tetragonal Sr8As5Br (I-4) was studied in r²SCAN+rVV10, where its shear modulus G equals 25 GPa and its Young modulus equals 61 GPa.